Q: What does PBEsol give for Na3SbS2Se2 (space group Fmm2, #42) (remark: doubtful)?
A: The static dielectric constant ε_0 is 12.8.

Q: What does r²SCAN give for chalcopyrite MgSiAs2 (space group I-42d) (+1.8% shear strain between [001] and [100])?
A: The static dielectric constant ε_0 is 10.8.

Q: What does r²SCAN give for InGa2AlP4 (space group I-4, #82)?
A: The static dielectric constant ε_0 is 11.3.

Task: estimate the PBEsol result for LuPO4 (space group P4/nbm).
Answer: static dielectric constant ε_0 11.8